Simulation summary

Within rev-vdW-DF2, an ordered monolayer of the thiol C18H38S (R-SH → RS* + ½ H2, R = octadecyl) on bare (100)-oriented ZrN surface (molecular coverage 3.82 nm⁻², 2 per periodic cell) (remark: this kind of calculation missed its lab check) is found to have a monolayer thickness (top atom of the uncoated surface to top atom of the molecules, excluding H) of 17.2 Å. An ordered monolayer of the carboxylic acid C7H5F9O2 (R-COOH → RCOO* + ½ H2, R = 1H,1H,2H,2H-perfluorohexyl) on pristine (111) facet of Ir (molecular coverage 3.14 nm⁻², 2 per periodic cell) was studied in rev-vdW-DF2 (remark: this kind of calculation missed its lab check), where its monolayer thickness (top atom of the uncoated surface to top atom of the molecules, excluding H) equals 9.7 Å. Within rev-vdW-DF2, an ordered monolayer of the carboxylic acid C3H6O2 (R-COOH → RCOO* + ½ H2, R = ethyl) on pristine (110) facet of Ta (molecular coverage 5.21 nm⁻², 2 per periodic cell) (remark: this kind of calculation missed its lab check; a carboxylate has bent over, and binds through its carbon too) is found to have a monolayer thickness (top atom of the uncoated surface to top atom of the molecules, excluding H) of 4.4 Å.